Calculated properties

* ordered LaAl<sub>0.5</sub>Ga<sub>0.5</sub> (Amm2, #38): MACE-MPA-0 (machine-learned potential) formation energy from the elements -0.5 eV/atom
* SrRu2O6 (P-31m), +1.5% shear strain between [1-100] and [0001]: r²SCAN average nearest-neighbour interatomic distance 1.993 Å, distance from strontium to the closest atom in its first coordination shell 2.513 Å, maximum first-shell bond length around strontium 2.559 Å
* TiNbO4 (I-4m2): r2SCAN-L density of states within about 0.2 eV of the Fermi energy 0.527 states/eV per atom, spin polarization ratio near the Fermi energy 75.26 %, largest local magnetic moment (spin contribution) 0.471 μB
* Li2CaZnSb2 (P-4m2): PET-OMat-S (machine-learned potential) volume 26 Å^3/atom
* Mg1 S1 Te3 Zn3 (Pmm2, #25): PBEsol v<sub>t</sub> (polycrystal) 2.092 km/s, Debye characteristic temperature from elastic data 233.5 K
* IrPt2Al2 (P-3m1), at 5 GPa: HSE06 (remark: without LO-TO splitting) maximum zone-center phonon frequency (no LO-TO splitting) 376 1/cm
* Cu3 Ir6 Mg2 Zn1 (Cmm2, #35): PET-OMAD-S (machine-learned potential) v<sub>t</sub> (polycrystal) 2.684 km/s, Debye characteristic temperature from elastic data 369.2 K
* Cs3 F2 I1 (P-3m1, #164): PBEsol formation energy from the elements -2.3 eV/atom
* La1 S2 Sc1 (P4/mmm, #123): SOGGA11 lowest optical-branch frequency at the BZ center (negative for an imaginary mode) 165.5 1/cm
* Cl6 Cs1 Na1 Sr2 (R3, #146): DD-r2SCANH calculated electronic band gap 8.6 eV
* N6 Ti2 W3 Zr1 (P4/mmm, #123): PET-OMat-S (machine-learned potential) volume 10 Å^3/atom
* Cs2 Ge1 H6 O6 (R-3, #148): r²SCAN ε<sub>s</sub> 6
* Cu1 N2 P1 (I-42d, #122), under uniaxial strain of +0.8% in the [001] direction: PBEsol E<sub>strained</sub> − E<sub>unstrained</sub> 0.395 meV per atom, uniaxial stress (tension positive) 1.772 GPa
* N5 Nb2 Ta2 V1 (P-6m2, #187): r²SCAN calculated electronic band gap 0.0 eV
* Al4 Sc1 Ti2 (I4/mmm, #139): PET-OMAD-S (machine-learned potential) lowest optical-branch frequency at the BZ center (negative for an imaginary mode) 136.4 1/cm
* Sn2 Te6 Zr1 (R-3, #148): r2SCAN+D3(BJ) crystallographic density D<sub>x</sub> 6.294 g/cm³, average nearest-neighbour interatomic distance 2.924 Å, lattice constant a 7.241 Å, unit cell dimension c 19.07 Å, mean distance d<sub>avg</sub> of the 3 nearest atoms from the Te site 2.954 Å
* ZnO (R3m), +3% uniaxial strain along [0001]: r²SCAN mean lateral strain ε<sub>lat</sub> -0.945 %
* Al2 Ga1 In1 N4 (I-4, #82), (001) biaxial strain, ε = -1.5%: DD-r2SCANH calculated E<sub>g</sub>^dir 3.867 eV
* Al1 Ga3 P2 Sb2 (Cmm2, #35): r²SCAN lowest optical-branch frequency at the BZ center (negative for an imaginary mode) 70.96 1/cm, Tr(κ<sub>L</sub>)/3 at room temperature 23.33 W m-1 K-1, isotopically pure lattice thermal conductivity κ<sub>pure</sub> at room temperature, averaged over x, y and z 24.03 W m-1 K-1
* NbVFe (Imma): r²SCAN (remark: without LO-TO splitting) maximum zone-center phonon frequency (no LO-TO splitting) 388 1/cm
* Ba4PIBr4 (Cm): PBEsol VRH shear modulus G 9.79 GPa, Young's modulus E in the Hill approximation 24.30 GPa, highest zone-center phonon frequency of the computed cell 197.4 1/cm, ν (Hill average) 0.241, aggregate compressional wave velocity V<sub>P</sub> 2.577 km/s, v<sub>t</sub> (polycrystal) 1.506 km/s
* chalcopyrite AgAlS2 (I-42d), +1% uniaxial strain along [001]: MN15-L calculated electronic band gap 2.8 eV [observed: unstrained AgAlS2 (chalcopyrite, I-42d): band gap = 3.13 eV]
* As2 Ba3 Cd3 H3 Sb1 (R3, #146), using the Ba<sub>3</sub>Mg<sub>3</sub>SbAs<sub>2</sub>H<sub>3</sub> cell parameters: PBEsol lowest optical-branch frequency at the BZ center (negative for an imaginary mode) 59.16 1/cm
* Ag1 Au1 La4 Mg6 (Fmm2, #42): PBEsol bulk modulus B<sub>0</sub> 42 GPa